famatinite (Cu3SbS4), Nb substituting for Sb (Nb_Sb), 1 out of 4
functional: BEEF-vdW
remark: doubtful: the average over energy may be far from the value at the Fermi level itself, and can even change the other way
density of states within about 0.4 eV of the Fermi level: 0.296 states/eV per atom

rocksalt NbC, N substituting for C (N_C), 25% N doping
functional: GGA-PBEsol
density of states within about 0.4 eV of the Fermi level: 0.391 states/eV per atom